{"formula": "defect complex of an oxygen vacancy and an added fluorine atom near the a-Al2O3/a-InGaZnO4 heterointerface", "case": "5.1 angstroms inside the Al2O3 (amorphous) from interface 2", "xc": "r²SCAN", "remark": "one site in one model; includes a wider rearrangement of the stack; a lower structure may be missing; not checked against measurements", "binding energy (positive if bound) relative to interstitial F 4.2 Å into the amorphous Al2O3 (Fermi level at the VBM of amorphous InGaZnO4) [eV]": 0.64, "binding energy (positive if bound) relative to interstitial F 4.2 Å into the amorphous Al2O3 (Fermi level at mid-gap of amorphous InGaZnO4) [eV]": 0.64, "binding energy (positive if bound) relative to interstitial F 4.2 Å into the amorphous Al2O3 (Fermi level at the CBM of amorphous InGaZnO4) [eV]": 0.64}